First-principles data

BaRh2Sn (space group R-3m)
functional: LDA+SOC
volume per atom: 24 Å^3/atom

PtBr<sub>2</sub> (space group Pa-3), lattice fixed to that of PdBr<sub>2</sub>
functional: LDA
bulk modulus K: 108 GPa

Ag<sub>9</sub>Al<sub>5</sub>Ga (space group R3)
functional: r²SCAN+rVV10
volume per atom: 18 Å^3/atom

AgCu<sub>2</sub>AsSe<sub>4</sub> (space group P-42m)
functional: MACE-MPA-0 (machine-learned potential)
bulk modulus K: 5 GPa

HfMn<sub>2</sub>Ga<sub>5</sub> (space group I4/mmm), antiferromagnetic order between adjacent (110) planes
functional: PBEsol
net magnetization: 0.0 μB per atom

Kr (space group Fm-3m)
functional: BEEF-vdW
volume per atom: 52 Å^3/atom

MnRe7B8 (space group Cm), on the lattice of MnFe7B8
functional: PBEsol
density of states within about 0.4 eV of the Fermi energy: 0.427 states/eV per atom

beta-Zn2V2O7 (space group C2/m)
functional: HSEsol
calculated electronic band gap: 3.8 eV

CrRh4NiGa2 (space group P4/mmm)
functional: PBEsol
formation energy: -0.4 eV atom⁻¹

Sc<sub>3</sub>SnN<sub>2</sub> (space group P6<sub>3</sub>/mmc)
functional: r²SCAN
unit-cell parameter a: 3.257 angstrom
lattice parameter c: 19.58 angstrom
mass per unit volume: 5.197 g/cm^3
average nearest-neighbor distance ⟨d<sub>NN</sub>⟩: 2.357 angstrom

Mg<sub>2</sub>GdAg (space group I4/mmm)
functional: PBEsol+U
calculated electronic band gap: 0.0 eV

Ti<sub>3</sub>Al (space group P6<sub>3</sub>/mmc), biaxially strained by -1.2% in the (10-10) plane
functional: r²SCAN
calculated electronic band gap: 0.0 eV
measured: unstrained Ti3Al (P63/mmc): band gap = 0 eV (metallic, no gap)